DFT results

According to MS1, neutral antisite Si on the Au sublattice in SrAuSi (space group P63/mmc, no. 194) (supercell of 24 atoms) (remark: doubtful) has an electronic density of states near the Fermi level (within about 0.4 eV) of 0.353 states/eV per atom.

At the vdW-DF3-opt1 level, ScCoP (space group Pnma, no. 62) shows an electronic density of states near the Fermi level (within about 0.4 eV) of 0.696 states/eV per atom.

At the r²SCAN level, a neutral Nb-site vacancy in PbNbO3 (space group Pm-3m, no. 221) (supercell of 40 atoms) shows an electronic density of states near the Fermi level (within about 0.4 eV) of 0.251 states/eV per atom.

According to SOGGA, Ga-site Sn (site 1 of 3) in FeGa (space group R-3m, no. 166) (1 of 13 replaced) has an electronic density of states near the Fermi level (within about 0.4 eV) of 0.765 states/eV per atom, a spin polarization P close to the Fermi level of -40.96 %, a cell spin magnetic moment of 23.94 Bohr magnetons and a maximum spin magnetic moment on a single atom of 2.135 Bohr magnetons.

At the GGA-PBEsol level, Zn-site Cd (site 2 of 3) in ScHf2Zn9 (space group C2/m, no. 12) (1 of 27 replaced) shows an electronic density of states near the Fermi level (within about 0.4 eV) of 0.630 states/eV per atom.

According to r²SCAN, MgPtSi (space group Pnma, no. 62) has an electronic density of states near the Fermi level (within about 0.4 eV) of 0.285 states/eV per atom.

At the r²SCAN level, Al-site Mg in B8 aluminium arsenide (1 of 18 replaced) shows an electronic density of states near the Fermi level (within about 0.4 eV) of 0.255 states/eV per atom.

At the rev-vdW-DF2 level, a neutral Pd-site vacancy (next to 2 Mg, 8 Pd and 2 Pt) in Mg2Pt3Pd8 (space group P-1, no. 2) (supercell of 26 atoms) shows an electronic density of states near the Fermi level (within about 0.4 eV) of 1.036 states/eV per atom.

According to MS-PBEl, Ni-site Co in MgNi2P2 (space group I4/mmm, no. 139) (1 of 10 replaced) has an electronic density of states near the Fermi level (within about 0.4 eV) of 0.444 states/eV per atom.

According to optB86b-vdW, Hf-site Zr (site 2 of 2) in ordered HfAs0.5P0.5 (space group R3m, no. 160) (1 of 26 replaced) has an electronic density of states near the Fermi level (within about 0.4 eV) of 0.202 states/eV per atom.

At the LAK level, HfZr5GaBi2 (space group Amm2, no. 38) shows an electronic density of states near the Fermi level (within about 0.4 eV) of 0.385 states/eV per atom.

According to HSE, Lu3In5 (space group Cmmm, no. 65) has an electronic density of states near the Fermi level (within about 0.4 eV) of 0.444 states/eV per atom.

At the HSE level, a neutral Zn-site vacancy in Sc3ZnO (space group Pm-3m, no. 221) (supercell of 40 atoms) shows an electronic density of states near the Fermi level (within about 0.4 eV) of 0.528 states/eV per atom.

According to GGA-PBEsol, Fe-site Ru in FeCo5 (space group P-62m, no. 189) (1 of 6 replaced) has an electronic density of states near the Fermi level (within about 0.4 eV) of 1.297 states/eV per atom, a spin polarization P close to the Fermi level of -20.05 % and a maximum spin magnetic moment on a single atom of 2.484 Bohr magnetons.

According to rMS-RPBEl, neutral antisite Sc on the In sublattice in ScPd5In2 (space group I4/mmm, no. 139) (supercell of 32 atoms) has an electronic density of states near the Fermi level (within about 0.4 eV) of 0.321 states/eV per atom.

According to r2SCAN+rVV10+SOC, Ta-site Na in TaPd (space group P4/nmm, no. 129) (1 of 16 replaced) has an electronic density of states near the Fermi level (within about 0.4 eV) of 0.459 states/eV per atom.

At the LDA level, In-site Cd (next to 3 Ag and 9 In) in Ag3In4Sn (space group P3m1, no. 156) (1 of 16 replaced) (remark: doubtful) shows an electronic density of states near the Fermi level (within about 0.4 eV) of 0.367 states/eV per atom.

At the HSE level, Ag-site In in CaPt4Ag (space group F-43m, no. 216) (1 of 8 replaced) (remark: doubtful) shows an electronic density of states near the Fermi level (within about 0.4 eV) of 0.337 states/eV per atom.

At the HISS level, a neutral Te vacancy (next to 3 Hf) in a sheet of Hf2NbTe6 (27-atom cell) shows an electronic density of states near the Fermi level (within about 0.4 eV) of 0.210 states/eV per atom.

At the LDA level, CaGe2P2 (space group R-3m, no. 166) shows an electronic density of states near the Fermi level (within about 0.4 eV) of 0.122 states/eV per atom.

According to r²SCAN, a neutral Ni-on-Pt antisite in RuPtNiAl3 (space group P4mm) (24-atom cell) has an electronic density of states near the Fermi level (within about 0.4 eV) of 0.313 states/eV per atom.

At the r²SCAN level, a neutral Si-site vacancy (next to 2 Co, 2 Ir and 1 Si) in La2Ir3CoSi4 (space group P-4m2, no. 115) (supercell of 30 atoms) shows an electronic density of states near the Fermi level (within about 0.4 eV) of 0.461 states/eV per atom.

According to HSE, AuCu5Sn5Bi (space group P1, no. 1) has an electronic density of states near the Fermi level (within about 0.4 eV) of 0.324 states/eV per atom.

According to r²SCAN, Mn2Ni3Si (space group P63/mmc, no. 194) has an electronic density of states near the Fermi level (within about 0.4 eV) of 0.466 states/eV per atom, a spin polarization P close to the Fermi level of -9.87 % and a maximum spin magnetic moment on a single atom of 3.942 Bohr magnetons.

According to r²SCAN, Zn-site Li (6-fold site) in YNiZn4 (space group P-6m2, no. 187) (1 of 24 replaced) has an electronic density of states near the Fermi level (within about 0.4 eV) of 0.524 states/eV per atom.

At the GGA-PBEsol level, Cu-site Pd (next to 4 Cr and 8 Pt) in CrPt4Cu3 (space group C2/m, no. 12) (1 of 12 replaced) shows an electronic density of states near the Fermi level (within about 0.4 eV) of 0.774 states/eV per atom, a cell spin magnetic moment of 10.38 Bohr magnetons and a maximum spin magnetic moment on a single atom of 2.414 Bohr magnetons.

According to r2SCAN+rVV10, TaNbNiSi2 (space group Cm, no. 8) has an electronic density of states near the Fermi level (within about 0.4 eV) of 0.285 states/eV per atom and an excess enthalpy over a mechanical mixture of Immm Nb2NiSi2 and Immm Ta2NiSi2 of -1.329 meV atom⁻¹.

According to r²SCAN, a neutral Sc-site vacancy in Y2ScZn (space group P4mm, no. 99) (supercell of 32 atoms) has an electronic density of states near the Fermi level (within about 0.4 eV) of 1.198 states/eV per atom.

According to HSE, B-site F in dicobalt boride (space group I4/mcm, no. 140) (1 of 8 replaced) (remark: doubtful: the cells may be in different spin or electronic states, so their differences needn't come from the stated change) has an electronic density of states near the Fermi level (within about 0.4 eV) of 0.171 states/eV per atom, a spin polarization P close to the Fermi level of 17.61 %, a cell spin magnetic moment of 28 Bohr magnetons and a maximum spin magnetic moment on a single atom of 2.091 Bohr magnetons.

According to rVV10, Te-site Sb in NbMoSe3Te (space group P-3m1, no. 164) (1 of 6 replaced) has an electronic density of states near the Fermi level (within about 0.4 eV) of 0.497 states/eV per atom.

According to r²SCAN, W-site Cu in WAl5 (space group P6322, no. 182) (1 of 6 replaced) has an electronic density of states near the Fermi level (within about 0.4 eV) of 0.272 states/eV per atom.

According to r²SCAN, Pd-site Pt (next to 3 Al and 8 Mg) in ordered Mg2PdGa0.5Al0.5 (space group P-6m2, no. 187) (1 of 8 replaced) (remark: doubtful) has an electronic density of states near the Fermi level (within about 0.4 eV) of 0.259 states/eV per atom.